* gaseous GaMe2(PH3), name: dimethyl(phosphine)gallium: ωB97X-D3(BJ) zero-point energy 2.671 eV
* hexagonal Al<sub>3</sub>Y in P6<sub>3</sub>/mmc, complex of one Y atom on an Al site and one Al vacancy: PBEsol (remark: not checked against measurements) binding energy (positive if they attract) (Al vacancy and Y on Al's site) 0.97 eV
* chlorine-covered silicon (001) 2×1 surface, reaction SiCl2(g) + Cl* → SiCl3* (insertion in a surface bond) at a surface Si atom, surface cell area 2.36 nm²: ωB97M-V//r2SCAN+rVV10 (remark: not checked against measurements) adsorption energy before reaction (negative if bound) -0.31 eV, reaction energy (from the separated reactants to the product) -1.50 eV
* polar orthorhombic (Pca21) ZrO2 with Ge on 6.25% of the cation sites, with the dopants filling adjacent cation planes in turn, normal to the polar phase's c axis, stress-free, Zr30Ge2O64 cell, uniform polarization reversal with the polar and spacer layers swapping roles: r2SCAN+rVV10 mean travel of the anions relative to the cations 0.475 Å, effective charge of an anion over its travel -1.94 e
* model SiOCH: methylated a-SiO<sub>2</sub>, 2.8 Si-CH<sub>3</sub> nm⁻², 1.4 OH nm⁻², reaction O-H* + Ru(PhEt)(Et-chd) → O-Ru(PhEt)(Et-chd·H)* (Ru(PhEt)(Et-chd) = (1-ethyl-1,4-cyclohexadiene)(ethylbenzene)ruthenium) at a full inhibitor layer of bis(dimethylamino)dimethylsilane (bound by SiMe2(NMe2)2 + H* → SiC4H12N* + C2H7N; 0.7 per nm²), 1.45 nm² supercell, gas pressure 10 Pa: transition-state theory on optB88-vdW//r2SCAN+rVV10 (remark: not checked against measurements; one patch of a glass that a learned potential made; the slab may have a lower form; with estimated vibrations) Arrhenius activation energy of the reaction from the adsorbed state (250 °C) 1.72 eV, log10 of the rate constant of the reaction from the adsorbed state in s⁻¹ (250 °C) -4.0, log10 of the reverse rate constant in s⁻¹ (250 °C) 2.3, log10 of the forward rate per site in s⁻¹, ignoring the reverse reaction (250 °C) -10.6
* gas-phase dissociation TaF5(SMe2)⁺ (in loosely held pieces) → TaF5⁺ + Me2S: ωB97M-V//ωB97X-D3(BJ) (remark: not checked against measurements) dissociation energy at 0 K 5.13 eV
* α-quartz germanium dioxide, Ti in an interstitial position: r2SCAN with HSE06 band edges (remark: a lower state may be missing; an unsure finite-size correction; such peaks were too low in GaN) emission peak if radiative (electron capture at charge +4) 2.93 eV
* the reaction SiFI2* → SiI2* + F* on Si-terminated C49-TiSi2(021) (axes a < c < b): rev-vdW-DF2 (remark: not checked against measurements; an adsorbate has partly split) reaction energy (each species adsorbed separately) -0.28 eV